Mn substituting for Zn (MnZn) in wurtzite ZnO in No. 186 (charge +1, spin 2, about Cs symmetry, nucleus: Zn with 4 O at 1.96 to 2.02 Å, 3.27 Å from the atom with the most spin, mean of 2 alike) was studied in PBEsol on HSE06 geometries (remark: the isotropic part lacks core polarization), where its isotropic hyperfine coupling constant of ⁶⁷Zn equals 1.96 MHz and its axial component (A∥ − A_iso)/2 of the ⁶⁷Zn hyperfine tensor equals 0.16 MHz.